DFT results

Compound & System & Theory & Remark & Result \\
\hline
reaction RuCl(CO)$_{4}$⁺(g) → Ru(CO)$_{4}$⁺(g) + Cl(g) & - & ωB97M-V//ωB97X-D3(BJ) & not checked against measurements & E$_{diss}$ at 0 K 2.57 eV \\
gaseous Al(N(CH3)2)2Br & 10 Pa diluted in 100 Pa N$_{2}$ & unimolecular rate theory on ωB97M-V//PBE0-D3(BJ) & this method missed its lab check on main-group rates & log10(total rate constant/s⁻¹) for single-step unimolecular thermal decomposition at 100 °C -11.2; log10(total rate constant/s⁻¹) for single-step unimolecular thermal decomposition at 200 °C -5.9; log10(total rate constant/s⁻¹) for single-step unimolecular thermal decomposition at 300 °C -2.5; log10(total rate constant/s⁻¹) for single-step unimolecular thermal decomposition at 400 °C -0.1; temperature for a total one-step unimolecular decomposition rate of 0.01 s⁻¹ 320 °C \\
amorphous In-Ga-Zn oxide (In:Ga:Zn = 3:1:2) & O atom (neighbours Ga at 1.85 Å (which has 3 O), In at 2.17 Å (6 O), In at 2.22 Å (6 O); 3.18 Å from the defect) at an O vacancy (charge +1; the missing O was bonded to 2 In, 1 Ga and 1 Zn; nearest metals Ga at 1.8 Å, In at 2.2 Å, In at 2.6 Å, Zn at 2.7 Å and Ga at 3.7 Å) & r²SCAN & a learned potential made the glass; it may ionize in a larger cell; this form is never the stable one in HSE06 & s-like net spin within the atom's PAW radius 0.005 electrons; n$_{p}$↑ − n$_{p}$↓ within the atomic PAW sphere 0.049 electrons \\
an isolated pair of neutral He and La atoms & lowest electronic state found, relative to the separate atoms & scalar-relativistic MP2 & not checked against measurements & interaction potential at an internuclear distance of 0.35 Å 672.2 eV; interaction potential at an internuclear distance of 0.4 Å 487.9 eV; interaction potential at an internuclear distance of 0.45 Å 365.8 eV; interaction potential at an internuclear distance of 0.5 Å 280.2 eV; interaction potential at an internuclear distance of 0.6 Å 169.5 eV; interaction potential at an internuclear distance of 0.7 Å 104.8 eV \\
amorphous In-Ga-Zn-O (In:Ga:Zn = 2:1:1) & H atom (of a hydroxyl; nearest O at 0.969 and 2.43 Å; its O has In at 2.13 Å (which has 5 O), In at 2.27 Å (6 O)) at interstitial H (charge -1; as a hydroxyl; nearest metals In at 2.6 Å, In at 2.7 Å, Zn at 2.8 Å, Ga at 2.8 Å and Zn at 3.2 Å) & HSE06 on r²SCAN geometries & such values missed their lab check, which had only other elements; a learned potential made the glass; it may ionize in a larger cell; metals trap two of the electrons, and in HSE06 such forms are almost never as stable as charge +1 & ²H quadrupolar coupling constant (C_Q) 0.296 MHz; asymmetry parameter of the nuclear quadrupole interaction 0.07 \\
In$_{2}$O$_{3}$ in the amorphous phase & O atom (bonded to 4 In; 3.45 Å from the defect) at interstitial H (charge -1; as a hydroxyl; nearest metals In at 2.6 Å, In at 2.7 Å, In at 2.7 Å, In at 2.8 Å and In at 2.9 Å) & r²SCAN & not checked against measurements; a learned potential made the glass; it may ionize in a larger cell; metals trap two of the electrons, and in HSE06 such forms are almost never as stable as charge +1; without the cell's charged background, about 0.2 eV higher per unit of positive charge; with the core hole its sign may differ & initial-state oxygen 1s core-electron binding energy minus its mean value in the film without defects 0.13 eV; initial-state contribution to the O 1s binding energy shift, referenced to the same atom with no defect present -0.40 eV \\
(100) LiF & reaction Li* + F* + HBr(g) → LiBr* + HF(g) at a top Li atom (originally bonded to 5 F), 1.18 nm² supercell & ωB97M-V//r²SCAN+rVV10 & not checked against measurements & ligand-uptake reaction energy 0.28 eV \\
fully H-covered Si(111) (one terminal H per top Si) & Mo atom (in Cl2HMoO2; bonded to 2 O, H and 2 Cl, and to Si of the surface) of reacted MoO2Cl2 (split into Cl2MoO (on H and Si) and O (on Si)), θ = 0.87 nm⁻² & HSE06 ΔSCF on r²SCAN+rVV10 geometries & its lab check passed, but had no case like this; its calibration, in a metal, may not carry over; other products may be lower; less sure, as electrons probably drifted into a level that the hole pulls down; less sure for a transition metal in a compound & Mo 3d5/2 BE (vs. E$_{vac}$ of the adsorbate-free surface, one-point calibration to experiment) 235.10 eV \\